Computed values

harmonic transition-state theory on rev-vdW-DF2 gives the reaction Al(iPr-amd)* → Al* + iPr-amd* on Al/Ni-terminated NiAl(110) (iPr-amd: N,N'-diisopropylacetamidinate) (remark: this method missed its lab check on barriers) a log10 k_fwd (s⁻¹) at 200 °C of -10.2, a log10 k_fwd (s⁻¹) at 300 °C of -6.4, a log10 k_fwd (s⁻¹) at 400 °C of -3.8 and a log10 of the reverse rate constant in s⁻¹ at 300 °C, per site at unit coverages of 5.8.
harmonic transition-state theory on optB88-vdW//rev-vdW-DF2 predicts that the surface reaction CF3CO_ads → CF3_ads + CO_ads on Rh(111) with an I precoverage of 4.0 × 10¹⁴ atoms/cm² (surface cell area 1.01 nm²) (remark: the same calculation in rev-vdW-DF2 missed its lab check on clean surfaces' barriers) has a log10 k_fwd (s⁻¹) at 200 °C of -1.6, a log10 k_fwd (s⁻¹) at 300 °C of 1.0, a log10 k_fwd (s⁻¹) at 400 °C of 2.9 and a log10 of the reverse rate constant in s⁻¹ at 300 °C, per site at unit coverages of -8.1.
harmonic transition-state theory on r²SCAN+rVV10//rev-vdW-DF2 predicts that the surface reaction CH3CH(a) → CH3(a) + CH(a) on NiSi(010) terminated by both Ni and Si atoms (cell with b < a < c) (remark: the same calculation in rev-vdW-DF2 missed its lab check on barriers; the surface itself rearranges) has a log10 k_fwd (s⁻¹) at 200 °C of -4.9, a log10 k_fwd (s⁻¹) at 300 °C of -1.8, a log10 k_fwd (s⁻¹) at 400 °C of 0.5 and a log10 of the reverse rate constant in s⁻¹ at 300 °C, per site at unit coverages of -5.0.
harmonic transition-state theory on RPBE//rev-vdW-DF2 gives the reaction SiIOH* → OH* + SiI* on Si-terminated hexagonal MoSi2(10-11) a log10 k_fwd (s⁻¹) at 200 °C of 11.3, a log10 k_fwd (s⁻¹) at 300 °C of 11.6, a log10 k_fwd (s⁻¹) at 400 °C of 11.8 and a log10 of the reverse rate constant in s⁻¹ at 300 °C, per site at unit coverages of 8.8.